## O(2×2)/Ru(0001) surface with hcp-site O at 1/4 ML coverage, C atom (bonded to 3 H and C; 1.6 Å above the adsorbate-free surface's top heavy atom) of intact adsorbed C2H6, coverage 0.99 per nm²
r2SCAN ΔSCF on r2SCAN+rVV10 geometries results
remark: not checked against measurements
EB(C 1s) + Φ(adsorbate-free surface) − EB(C 1s, C bonded to 3 H and C in C2H6 gas): -1.41 eV
C 1s XPS shift, initial-state part (ref. C bonded to 3 H and 1 C in C2H6 gas, Φ of adsorbate-free surface added): 1.41 eV
ΔBE_final-state(C 1s) relative to C bonded to 3 H and C in C2H6(g) after adding Φ of the adsorbate-free surface: -2.82 eV

## p(2×2) asymmetric-dimer reconstruction of clean Si(100), C atom (bonded to H, O and 2 C) of intact adsorbed AlMe2(OiPr), coverage 0.85 per nm²
r2SCAN ΔSCF on r2SCAN+rVV10 geometries results
remark: not checked against measurements; at best metastable, as a reacted form is lower; less sure, as electrons probably drifted into a level that the hole pulls down
C 1s core-level shift with respect to C bound to H, O and 2 C in gas-phase dimethylaluminum isopropoxide: -0.07 eV
final-state (screening) part of the C 1s shift (relative to C bonded to H, O and 2 C in gaseous AlMe2(OiPr)): -1.69 eV

## amorphous SiO2 with 4.1 OH per nm², C atom (bonded to H, 2 C and Mg; one of 6 alike) of intact adsorbed MgCp2, coverage 0.69 per nm²
HSE06 ΔSCF on r2SCAN+rVV10 geometries results
remark: not checked against measurements; one small patch, and a learned potential made the glass; the surface is metastable, as it has a lower form; partly dissociated, with a bond stretched by over 18%
C 1s core-level shift with respect to C bound to H, 2 C and Mg in gas-phase magnesocene: -1.16 eV

## a-Al2O3 (7.2 F/nm²), C atom (bonded to 2 H, O and C) of intact adsorbed EtOH, coverage 0.90 per nm²
PBEsol ΔSCF on r2SCAN+rVV10 geometries results
remark: not checked against measurements; one small patch, and a learned potential made the glass; the surface is metastable, as it has a lower form
core-level C 1s binding-energy shift (relative to C bonded to 2 H, O and C in gaseous EtOH): 1.11 eV

## Mo(110), with half a layer of O in threefold hollows (2×1), C atom (in C5HF6O2; bonded to O and 2 C; one of 2 alike) of reacted hexafluoroacetylacetone (enol) (split into C5HF6O2 (on Mo) and H (on O)), coverage 0.89 per nm²
RPBE ΔSCF on r2SCAN+rVV10 geometries results
remark: not checked against measurements; other products may be lower
core-level C 1s binding-energy shift (relative to C bonded to O and 2 C in gaseous Hhfac, 1.31, 1.36 and 1.52 Å from its heavy neighbours, after adding the adsorbate-free surface's work function): -4.40 eV

## hydroxylated monoclinic HfO2(001) surface (7.6 bridging OH/nm²), C atom (in C6H17HfN2O; bonded to 3 H and C; one of 2 alike) of the adsorbed product of the step O-Hf(NEtMe)3* + H2O → O-Hf(NEtMe)2(OH)* + HNEtMe (earlier: Hf(NEtMe)4 binds at O-H and loses NEtMe as HNEtMe), coverage 0.95 per nm²
r2SCAN ΔSCF on r2SCAN+rVV10 geometries results
remark: not checked against measurements; the product may have lower forms
C 1s CLS (ref.: C bonded to 3 H and 1 C in gaseous Hf(NMeEt)4): -0.56 eV
initial-state part of the C 1s shift (relative to C bonded to 3 H and C in gaseous Hf(NEtMe)4): 0.39 eV
final-state (screening) part of the C 1s shift (relative to C bonded to 3 H and C in gaseous Hf(NEtMe)4): -0.95 eV

## clean (0001) surface of β-Si3N4, C atom (in C2H3O; bonded to O and C, and to N of the surface) of reacted acetic acid (split into C2H3O (on N and Si) and OH (on Si)), coverage 0.67 per nm²
PBEsol ΔSCF on r2SCAN+rVV10 geometries results
remark: not checked against measurements; the surface is metastable, as it has a lower form; other products may be lower; less sure, as electrons probably drifted into a level that the hole pulls down
C 1s core-level shift with respect to C bound to 2 O and another C in gaseous AcOH: -1.44 eV